DFT (r2SCAN) gives TiSiO4 (F-43m) a formation energy of -3.1 eV/atom.
PET-OMAD-S (machine-learned potential) predicts that AuCu5Sn6 (P-3m1) has a volume of 19 Å³/atom.
PET-OMat-S (machine-learned potential) predicts that NiCu4Zn5 (P4/mmm) has a lowest optical phonon at the zone centre (negative if imaginary) of 55.31 cm⁻¹.
DFT (PBE) predicts that TaSbO5 (Pm) has a mean electron effective mass of 0.47 m_e.